Calculated properties

r²SCAN run on tetragonal Zr2Pt2Ag (P4/mbm) finished: D(EF) = 0.70 per eV per atom
r²SCAN run on monoclinic Ti3Nb4Mo2 (C2/m) finished: compression modulus = 163 GPa
r²SCAN run on tetragonal Ba2SrAg3O6 (P4/mmm) finished: mean imaginary part of the interband dielectric function from 800 to 2500 nm = 3.8
r²SCAN+U run on monoclinic CsCrP2O7 (P21/c) finished: number of electrons in occupied 5p states per Cs atom = 6.0, occupied Cs 5p band centre relative to the VBM = -6.17 eV, number of electrons in occupied 3d states per Cr atom = 4.0, occupied Cr 3d band centre relative to the VBM = -2.17 eV, number of electrons in occupied 3p states per P atom = 1.1, occupied P 3p band centre relative to the VBM = -5.79 eV
r²SCAN run on orthorhombic V12Zn3Ge (Pmmm) finished: highest spin moment in any atom-centred sphere = 1.23 μ_B
r²SCAN run on tetragonal Mn2RhPt (I4/mmm) finished: minimum Mn–Pt interatomic distance = 2.68 angstrom, minimum Mn–Rh interatomic distance = 2.68 angstrom
r²SCAN run on cubic MnNiIrAl (F-43m) finished: number of electrons in occupied 3p states per Al atom = 2.5, aluminum 3p band centre (filled states only, Fermi level at zero) = -4.39 eV
r²SCAN run on orthorhombic Na2PdPtIn4 (Amm2) finished: mean atomic volume = 22.0 A^3/atom
r²SCAN run on L10 MnIr (P4/mmm) finished: number of electrons in occupied 3d states per Mn atom = 5.6, manganese 3d band centre (filled states only, Fermi level at zero) = -3.14 eV, number of electrons in occupied 5d states per Ir atom = 8.0, iridium 5d band centre (filled states only, Fermi level at zero) = -3.42 eV
r²SCAN run on orthorhombic Y3Cu6Ga5 (Immm) finished: modulus of rigidity = 43.6 GPa, Young modulus = 115 GPa, Poisson ratio (ν) = 0.32, ρ_calc = 7.18 g/cm3, bulk modulus under hydrostatic loading = 103 GPa, universal anisotropic index = 1.2
r²SCAN+rVV10 run on orthorhombic YSn2Se4 (Cmcm) finished: mean imaginary part of the interband dielectric function from 800 to 2500 nm = 5.8
r²SCAN run on monoclinic NiAuZn (P21/m) finished: single-crystal elastic constant C44 = 67.0 GPa, single-crystal elastic constant C55 = 6.3 GPa, single-crystal elastic constant C66 = 69.5 GPa, single-crystal elastic constant C15 = -2.5 GPa, single-crystal elastic constant C25 = 1.0 GPa, single-crystal elastic constant C35 = -2.3 GPa
r²SCAN run on tetragonal Y2NiPt3Al4 (P-4m2) finished: slope of ln(magnetic moment) vs. ln(volume) = 3.63, bulk modulus under hydrostatic loading = 131 GPa
r²SCAN run on tetragonal MoCu5 (P4/mmm) finished: free-carrier plasma energy without interband screening = 6.60 eV, minimum Drude plasma frequency over polarization directions = 5.19 eV, energy of the lowest-lying plasmon = 12.34 eV, quasi-static Q_LSPR (−ε1/ε2) at 633 nm = 0.78, total solar absorptance of an opaque surface = 29 %, visible transmittance T_vis at a film thickness of 10 nm = 26 %
r²SCAN run on orthorhombic YRh2Pd3 (Cmmm) finished: L* value = 84, CIELAB red-green coordinate a* = 1, CIELAB b* = 3, chroma (C*ab) = 3
r²SCAN run on orthorhombic CaPtAl2 (Cmcm) finished: electric field gradient Vzz at Ca = -3.65 ×10²¹ V/m², η of the EFG at Ca = 0.83, modulus of the calcium nuclear quadrupole coupling e²Qq/h = 3.60 MHz, highest-frequency Ca NQR line = 0.714 MHz, electric field gradient Vzz at Al = 2.83 ×10²¹ V/m², η of the EFG at Al = 0.09